First-principles data

ZnBi2O4 in C2/m, Pb substituting for Bi, 1 in 8
functional: LDA
remark: doubtful: it includes the strain energy of another functional's geometry
ΔE_sub: 0.86 eV

stannite CuZn2InS4, Hg_Zn, site fraction 1/8
functional: LDA
remark: doubtful: it includes the strain energy of another functional's geometry
ΔE_sub: 1.41 eV

orthorhombic Pb3SnSe3Te in Amm2, No. 38, Ga_Pb (next to 4 Se and 2 Te), site fraction 1/12
functional: r2SCAN+SOC
remark: doubtful: it includes the strain energy of another functional's geometry
ΔE_sub: 0.82 eV

tetragonal YB4 (yttrium tetraboride) in P4/mbm, No. 127, P_B (site 1 of 3), site fraction 1/32
functional: LDA
remark: doubtful: it includes the strain energy of another functional's geometry
ΔE_sub: 3.46 eV

hexagonal Sr5Ga2Al3Sn intermetallic in P-6m2, No. 187, Pb_Ga, site fraction 1/6
functional: LDA
remark: doubtful: it includes the strain energy of another functional's geometry
ΔE_sub: 0.01 eV

ordered chalcopyrite zinc tin diphosphide, Cu_Zn, site fraction 1/8
functional: r2SCAN
ΔE_sub: 1.03 eV

monoclinic GeSb2SeTe3 in Pm, No. 6, I_Se (3-fold site), site fraction 1/4
functional: r2SCAN+rVV10
remark: doubtful
ΔE_sub: 0.09 eV

beta-tungsten monoboride in Cmcm, No. 63, Ga_B, site fraction 1/14
functional: LDA
remark: doubtful: it includes the strain energy of another functional's geometry
ΔE_sub: 3.10 eV